formula; system; theory; remark; result
reaction Al(CH3)2(Cp)* → Al(CH3)2* + (Cp)* on Al/Co-terminated CoAl(110); -; optB88-vdW//rev-vdW-DF2; this method puts whole depositions too far uphill; Δ_rE for separately adsorbed species -0.73 eV
gaseous Ti2(OiPr)6Cl2 in the saturated vapor over solid Ti2(OiPr)6Cl2; molecular crystal, space group P43212, 4 formula units per primitive cell; rev-vdW-DF2; "this method missed its lab check on differences between like compounds; melting and decomposition are ignored; this method overstates metal-organics' vapor pressures, on average over tenfold; a very soft mode may overstate the entropy and pressure; this functional's sublimation energies depend on the pseudopotentials"; y_i at T_sat(1 Torr) 2.3e-06
AlN(0001) with 75% F coverage relative to the top-layer Al sites; "surface Al atom (bonded to 3 N, and to Cl of the adsorbate; 1.8 Å below the adsorbate-free surface's top heavy atom) beside reacted AlCl3 (split into AlCl2 (on Al and F) and Cl (on Al)), coverage 1.00 per nm²"; PBEsol ΔSCF on r2SCAN+rVV10 geometries; "its lab check passed, but had no case like this; the slab has an unscreened polarization field; the slab's own field lowers the top's lines by roughly 0.55 eV against the substrate's; its calibration, in a metal, may not carry over; other products may be lower"; Al 2p3/2 XPS binding energy referred to the vacuum level of the surface before adsorption and calibrated to a single measured peak 80.19 eV
amorphous Si3N4 slab terminated by NH2 (4.3 nm⁻²) and NH (4.3 nm⁻²); "O atom (in O2; bonded to O, and to N of the surface) of reacted O2 (split into O (on N) and O (on Si)), coverage 0.86 per nm²"; r2SCAN on r2SCAN+rVV10 geometries; "one small patch, and a learned potential made the glass; the surface is metastable, as it has a lower form; other products may be lower"; ground-state Bader charge of O -0.28 e